Computed values

1. (101) surface of α-cristobalite SiO2 with 4.9 Q³ silanols/nm², band of the bend of CH bonded to two C and Hf (mixed with the C-C stretch of CH bonded to two C and Hf; skeletal bend at Hf bonded to six C and two O; the 4th highest in wavenumber of 7 such; one mode per cell) at the reacting site after the step O-H* + Hf(MeCp)2Me(OMe) → O-Hf(MeCp)Me(OMe)* + MeCpH, 1.6 nm² cell: GGA-PBEsol (remark: not checked against measurements; the product may have lower forms; rough, from few k-points) IR intensity per cell summed over both in-plane directions 0.1 km/mol
2. pristine Si(001)(2×1), band of the bend of SiH bonded to three Si (2 modes per cell) at the reacting site after the step Si2H6(g) → Si2H5* + H* (at the two atoms of one dimer (bare Si and bare Si)), 2.4 nm² cell: r²SCAN+rVV10 (remark: not checked against measurements; the product may have lower forms) out-of-plane IR intensity per cell 0.2 km/mol